Relaxed structures from a DFT study of cleavage through a sheet of In on Cu sites in the (111) plane of Cu (Fm-3m); 6.03 In per nm² or 1 per 3 primitive cells of the plane, neutral cell, cut between atomic planes 2.06 Å apart

They can include metastable forms, forms that only their symmetry keeps from distorting, and reference structures, such as a clean host or a free molecule. Many lattices were held, and may come from another functional. Learned potentials proposed many of the starting structures, and made any amorphous part.

A slab (20 Cu and 1 In atoms), relaxed in r2SCAN with the first 3 atoms held:
21
Lattice="3.7901 -2.1882 0 3.7901 2.1882 0 0 0 24.9" pbc="T T F"
Cu 2.527 -1.459 12.439
Cu 1.264 0.729 12.439
Cu 3.791 0.729 12.439
Cu 1.264 0.722 6.295
Cu 3.791 0.722 6.295
Cu 6.317 0.722 6.295
Cu 3.79 -0.735 8.336
Cu 2.527 1.453 8.336
Cu 5.054 1.453 8.336
Cu 2.528 -0.004 10.388
Cu 5.054 -0.002 10.388
Cu 3.79 2.185 10.388
Cu 1.264 -0.724 14.504
Cu 3.793 -0.728 14.504
Cu 6.315 -0.728 14.504
Cu 3.792 -2.182 16.56
Cu 2.526 0.006 16.56
Cu 5.054 0.003 16.562
Cu 2.527 -1.447 18.599
Cu 3.79 0.741 18.599
In 5.054 -1.447 19.252

A periodic cell of the crystal with a sheet of the guest (Cu20In), relaxed in r2SCAN with its height free:
{"group": "C2/m", "cell": {"a": 4.376, "b": 7.58, "c": 14.85, "beta": 95.64}, "sites": [["Cu", "4h", 0, 0.3333, 0.5], ["Cu", "4i", 0.0705, 0.5, 0.2091], ["Cu", "4i", 0.1434, 0, 0.9304], ["Cu", "4i", 0.2108, 0.5, 0.6515], ["Cu", "8j", 0.0696, 0.1663, 0.2091], ["Cu", "8j", 0.1433, 0.3333, 0.9302], ["Cu", "8j", 0.22, 0.1698, 0.6516], ["In", "2c", 0, 0, 0.5]]}
